Compound  Space group  Case  Functional  Calculated lowest direct band-gap energy E_dir [eV]
tetragonal lead titanium oxide (Pb3TiO5)  I4/mcm  -  HSE06 hybrid DFT  2.655
orthorhombic tungsten molybdenum sulfide (WMo3S8)  Imm2  -1.5% (010) biaxial strain  GLLB-SC  1.797